Calculated properties

barium zinc fluoride (space group Cmc21) by r2SCAN+rVV10 => density 5.32 g/cm³, energy above competing phases 6 meV/atom, cohesive energy 4.67 eV/atom